Computed values

a-InGaZnO4 model prepared by cooling at 3 K/ps, O atom (bonded to 3 In and 1 Ga; 3.40 Å from the defect) at an O vacancy holding one H (charge -1; as H on metal; the missing O was bonded to 3 In; nearest metals In at 1.9 Å, In at 1.9 Å, In at 2.0 Å, Zn at 2.9 Å and Ga at 3.5 Å) / DFT-r2SCAN (remark: such values missed their lab check; a learned potential made the glass; metals trap two of the electrons, and in HSE06 such forms are almost never as stable as charge +1; includes a lasting rearrangement of the glass) / ¹⁷O C_Q: -2.50 MHz / quadrupolar asymmetry: 0.15